Simulation summary

With r2SCAN, we obtain for a (110) slab of YB6 (space group Pm-3m) (8.6 Å thick film) a density of states within about 0.2 eV of the Fermi energy of 0.267 states/eV per atom.

Calculations on ordered Zn0.5Cd0.5O2 (space group P21/c) with HSE06 yield a hole effective mass m_h* harmonically averaged over directions of 1.172 mₑ and a formation energy referenced to the Pa-3 phases of ZnO2 and CdO2 of 29.34 meV atom⁻¹.

Experimentally, Fe (δ, Im-3m) has a mean surface energy of 1.91 J/m² (at melting point, in argon, zero creep). Calculations on a (001) slab of A15 Fe (space group Pm-3n) (9.4 Å thick film) with PBEsol yield an E_surf of 2.85 J/m^2.

With r2SCAN+D3(BJ), we obtain for V2PtSe6 (space group C2/m) a ΔE_f of -0.68 eV atom⁻¹.

With r2SCAN+rVV10, we obtain for Ar_i^{×} in MnCa2Br6 (space group P-31m) (27-atom supercell) a max. displacement of host atoms of 0.190 Å.

Calculations on GaAgMgCaSe4 (space group I-4) with SOGGA yield an incompressibility of 49 GPa.

With r2SCAN, we obtain for F_O (site 1 of 3) in Fe4Sr4O11 (space group Cmmm) (1 of 22 replaced) (remark: not the ground state) a cell parameter a of 7.645 Å, a lattice parameter b of 10.96 Å, a unit cell dimension c of 5.467 Å, a mean dopant-site bond length (CN = 2) of 2.163 Å and a ΔV_atom/V_atom of -0.002 %.

With PBEsol, we obtain for a (100) slab of AgTbTe2 (space group P-421m) (13.9 Å thick film) (remark: not the ground state) an E_surf of 0.45 J/m^2.

Calculations on a thin (001)-oriented layer of TaMgGe (~14 Å thick, indexed on the ordered crystal's axes, outermost Mg replaced by Cd) with PBEsol+SOC yield a density of states within about 0.2 eV of the Fermi energy of 0.577 states/eV per atom.

Calculations on a neutral Mg-on-Pt antisite (site 2 of 3) in Mg2Pt5Au (space group Pbam) (32-atom cell, from the pure elements) with r2SCAN yield an E_form of -0.90 eV.

Calculations on Cu13Ni2 (space group P-1) with vdW-DF2 yield a density of states within about 0.4 eV of the Fermi energy of 0.398 states/eV per atom.

Calculations on Mo5S6Se4 (space group Cm) with rVV10 yield a calculated direct band gap of 1.321 eV.

Calculations on GaIn2As2Sb (space group Pm) with PET-OMat-S (machine-learned potential) yield an incompressibility of 46 GPa.

Calculations on N substituting for O (site 4 of 4) in MgO8Cl2 (space group P21/c) (1 in 32) with HSE06 yield a calculated widest gap in the density of states around E_F of 4.182 eV, a calculated gap between the highest occupied and lowest unoccupied levels of 2.753 eV, a net μ_spin per cell of 1 μB and a largest on-site spin moment of 0.522 μB.

With r2SCAN, we obtain for Hg6Cd9Te2Se13 (space group Cm) (small pair separation) a calculated widest gap in the density of states around E_F of 0.310 eV and a calculated gap between the highest occupied and lowest unoccupied levels of 0.310 eV.

Calculations on Ca_Pt in delafossite CoPtO2 (25% Ca-doped) with BLYP yield a density of states within about 0.4 eV of the Fermi energy of 0.174 states/eV per atom.

With WC, we obtain for Sc3SbTe2 (space group C2/c) a calculated bandgap of 0.00 eV.

Calculations on a (100) slab of Sc5SiSe4 (space group I4/m) (17.1 Å thick film) with HSE06 yield a calculated bandgap of 0.00 eV.

With optPBE-vdW, we obtain for a (001) slab of Pt8Ir (space group I4/mmm) (7.8 Å thick film) a density of states within about 0.2 eV of the Fermi energy of 1.662 states/eV per atom.

Calculations on the (100) surface of RhPt5 (space group Cmmm) (9.7 Å film) with HSE12 (remark: doubtful: it includes the strain energy of another functional's geometry) yield an E_surf of 2.11 J/m^2.

With BLYP, we obtain for Sb substituting for Se in HfSeH2 (space group R3m) (1 in 16) (remark: doubtful: it includes the strain energy of another functional's geometry) a substitutional energy of 2.68 eV.

With r2SCAN+D3(BJ), we obtain for Se_Pt^{×} (site 2 of 2) in Pt3TiSe8 (space group P-3m1) (36-atom supercell, referenced to the pure elements) an E_form of 1.97 eV.

With r2SCAN, we obtain for Ru_Th^{×} in RuThSi3 (space group I4mm) (25-atom supercell, referenced to the pure elements) an E_form of 4.16 eV.

Calculations on P_S in CdAuKS2 (space group P2/c) (1 of 12 replaced) with HSE06 yield a cell parameter a of 5.589 Å, a lattice parameter b of 6.942 Å, a unit cell dimension c of 7.266 Å, a mean dopant-site bond length (CN = 3) of 2.489 Å and a ΔV_atom/V_atom of 0.861 %.